DFT results

With r²SCAN, we obtain for the (111) surface of Fe3Pd4 in C2/m a surface energy of 1.79 J/m². With HSE06 with independent particles, we obtain for orthorhombic As1 Ba2 Cd1 P1 in Cmc2$_{1}$, orthorhombic (wavelength: 589) an electronic permittivity by independent particles on HSE06's bands of 8.57. Calculations on tetragonal Rb2 Sn1 Te4 Zn1 in I$\bar{4}$2m, tetragonal with r2SCAN's bands fitted to HSE06's (with spin-orbit coupling) yield a band gap of the bands used, in HSE06 with spin-orbit coupling of 1.19 eV. Calculations on tetragonal As2 Ir2 La1 in P4/nmm, tetragonal with rev-vdW-DF2 yield a density of 11.95 g/cm³, an energy above competing phases of -8 meV/atom and a states at Fermi level of 0.58 per eV per atom.